Task: estimate the DFT-PBEsol result for Al₃Co₂Cu in I4/mmm.
Answer: density of states within about 0.4 eV of the Fermi level 0.506 states/eV per atom

Q: What does DFT-HSE06 give for Sn₂Au₅Cu₅ in P2 (5 GPa)?
A: The density of states within about 0.4 eV of the Fermi level is 0.227 states/eV per atom.

Q: What does DFT-PBEsol give for MoW₃N₄ in Cm?
A: The density of states within about 0.4 eV of the Fermi level is 0.525 states/eV per atom.

Task: estimate the v2-sregTM result for PtIr₃Ba₂ in R3̄m.
Answer: density of states within about 0.4 eV of the Fermi level 0.790 states/eV per atom

Task: estimate the BEEF-vdW result for paramontroseite VO2 in Pnma (-2% uniaxial strain along [001]).
Answer: density of states within about 0.4 eV of the Fermi level 0.510 states/eV per atom, spin polarisation near the Fermi level 95.31 % and largest spin moment on one atom 1.050 μB

Task: estimate the DFT-HSE06 result for Al₂AuPd in P4/mmm.
Answer: density of states within about 0.4 eV of the Fermi level 0.190 states/eV per atom

Q: What does vdW-DF3-opt2 give for CrGa12 in Im-3?
A: The density of states within about 0.4 eV of the Fermi level is 0.418 states/eV per atom.

Task: estimate the optB86b-vdW result for C₁₈H₁₀F₂N₂O₄ in P1̄.
Answer: density of states within about 0.4 eV of the Fermi level 0.089 states/eV per atom